Simulation summary

non-crystalline MgAl₂O₄, one H2 molecule, at one cell's bottleneck, in a ring of 3 Al, 1 Mg and 4 O atoms, centred 1.68 Å from the nearest atom of the undisturbed glass, closest contact H to Al 1.89 Å
functional: rev-vdW-DF2 on r2SCAN+rVV10 geometries
remark: not checked against measurements; a learned potential made the glass
barrier to permeation (highest point of the easiest path through the glass, relative to the free gas): 2.06 eV
barrier to diffusion (highest point of the easiest path through the glass, relative to the lowest site): 1.71 eV

amorphous GeS2, one Ne atom, at one cell's bottleneck, centred 2.5 Å from the nearest atom of the undisturbed glass, closest contact Ne to S 2.80 Å
functional: r2SCAN+rVV10
remark: not checked against measurements; a learned potential made the glass; the top is approximate, as no saddle converged
barrier to permeation (highest point of the easiest path through the glass, relative to the free gas): 0.31 eV
barrier to diffusion (highest point of the easiest path through the glass, relative to the lowest site): 0.44 eV
zero-point correction to the barrier to permeation: 0.02 eV